Simulation summary

Calculations on the Al–Ag pair (neutral atoms, isolated) (lowest state identified, spin-unrestricted SCF) with scalar-relativistic r2SCAN yield an expectation value of S² (0.2 Å apart) of 0.00, an expectation value of S² (0.25 Å apart) of 0.00, an expectation value of S² (0.3 Å apart) of 0.00, an expectation value of S² (0.35 Å apart) of 2.01, an expectation value of S² (0.4 Å apart) of 2.01 and an expectation value of S² (0.45 Å apart) of 2.01. With scalar-relativistic r2SCAN, we obtain for an isolated pair of neutral Mg and W atoms (lowest electronic state found, spin-unrestricted) an expectation value of S² (2 Å apart) of 12.02, an expectation value of S² (2.2 Å apart) of 12.02, an expectation value of S² (2.4 Å apart) of 12.02 and an expectation value of S² (2.6 Å apart) of 12.03. With scalar-relativistic r2SCAN, we obtain for the V–Pt pair (neutral atoms, isolated) (lowest state identified, spin-unrestricted SCF) an expectation value of S² (0.7 Å apart) of 3.77, an expectation value of S² (0.8 Å apart) of 3.78, an expectation value of S² (0.9 Å apart) of 3.78, an expectation value of S² (1 Å apart) of 3.78, an expectation value of S² (1.1 Å apart) of 3.78 and an expectation value of S² (1.2 Å apart) of 3.77. Calculations on the Kr–Rh pair (neutral atoms, isolated) (lowest state identified, spin-unrestricted SCF) with scalar-relativistic r2SCAN yield an expectation value of S² (0.3 Å apart) of 0.75, an expectation value of S² (0.35 Å apart) of 1.75, an expectation value of S² (0.4 Å apart) of 0.75, an expectation value of S² (0.45 Å apart) of 0.75, an expectation value of S² (0.5 Å apart) of 0.75 and an expectation value of S² (0.6 Å apart) of 0.75.